Computed values

r²SCAN+rVV10 predicts that SrAg$_2$GeS$_4$ (space group #31) (remark: doubtful: it relaxed to a cell whose proportions differ from the given one's by over 8%) has an E$_f$ of -0.89 eV/atom.
GGA-PBEsol predicts that Ca$_3$HfZr$_2$N$_6$ (space group #12) has a lowest zone-center optical phonon frequency (negative if imaginary) of 99.43 1/cm.